{"formula": "LaNbSi3", "sg": "P63/mmc", "case": "(11-20) surface, 12.4 Å film", "xc": "HSE06", "density of states within about 0.2 eV of the Fermi level [states/eV per atom]": 0.505}
{"formula": "Cu4Al3", "sg": "R3m", "xc": "PBEsol", "density of states within about 0.2 eV of the Fermi level [states/eV per atom]": 0.235}
{"formula": "Ta₃Nb₂VC₆", "sg": "C2/m, No. 12", "case": "(010) surface plane, 14.0 Å film", "xc": "BEEF-vdW", "density of states within about 0.2 eV of the Fermi level [states/eV per atom]": 0.480}
{"formula": "Ag₅Al₂", "sg": "I4/mmm, No. 139", "case": "(110) surface plane, 10.8 Å film", "xc": "PBEsol", "density of states within about 0.2 eV of the Fermi level [states/eV per atom]": 0.320}
{"formula": "NaCu₄S₄", "sg": "P3̄m1, No. 164", "xc": "PBEsol", "density of states within about 0.2 eV of the Fermi level [states/eV per atom]": 0.252}
{"formula": "Ti5ZnGa2", "sg": "I4/mmm", "case": "(100) surface, 6.0 Å film", "xc": "PBEsol", "density of states within about 0.2 eV of the Fermi level [states/eV per atom]": 1.575}
{"formula": "Cu5In", "sg": "Cmmm", "case": "(100) surface, 3.8 Å film", "xc": "r2SCAN+SOC", "remark": "doubtful", "density of states within about 0.2 eV of the Fermi level [states/eV per atom]": 0.295}
{"formula": "MgSc₃Pd₂", "sg": "P4/mmm, No. 123", "case": "(110) surface plane, 11.9 Å film", "xc": "LDA", "density of states within about 0.2 eV of the Fermi level [states/eV per atom]": 0.980}